Calculated properties

| formula | system | method | remark | TS energy relative to separated reactants [eV] |
|---|---|---|---|---|
| Cu2O(100) with 5.6×10¹⁴ cm⁻² bridging OH (copper native oxide model) | reaction O-H* + Ru(EtCp)(dmpd) → O-Ru(EtCp)* + Hdmpd (Ru(EtCp)(dmpd) = (2,4-dimethylpentadienyl)(ethylcyclopentadienyl)ruthenium), 1.43 nm² cell | rev-vdW-DF2//r²SCAN+rVV10 | r2SCAN+rVV10 missed its lab check on barriers; the saddle may be that of another motion | 0.34 |